Calculations on Mn2InTiTe5 (P3) with r2SCAN+rVV10 (remark: the magnetic order is undecided) yield a largest site-resolved magnetic moment of 4.30 Bohr magnetons, a μ_0M of 0.06 T, an absolute spin polarisation at the Fermi level of 16 % and a FM stabilisation energy against the most favourable competing order of -234 meV per magnetic atom.
Calculations on K₂MnAgH₆ (No. 225) with r2SCAN yield a formation enthalpy of -0.13 eV per atom.
Calculations on the (11-26) facet of HfCo₃ (No. 166) with r2SCAN yield an E_surf of 2.40 J m-2.
With r2SCAN+U, we obtain for MnV4O5 (C2/m) a volume per atom of 10.2 A^3/atom.
Calculations on ZnCrO3 (P-1) with r2SCAN+U yield a largest site-resolved magnetic moment of 1.70 Bohr magnetons, a μ_0M of 0.47 T and a FM stabilisation energy against the most favourable competing order of 13 meV per magnetic atom.
With r2SCAN, we obtain for Hf₂B (No. 194) a theoretical density of 12.57 g/cc, a decomposition energy ΔE_d (compound minus competing phases) of 21 meV/atom, a crystal binding energy relative to isolated atoms of 6.82 eV per atom and a density of states at the Fermi level of 0.44 per eV per atom.
Calculations on Sr2Y2CP2 (Pnma) with r2SCAN yield a magnetic moment per atom of 0.00 μB/atom.
With r2SCAN, we obtain for beryllium chromite (No. 227) a formation enthalpy of -2.54 eV per atom.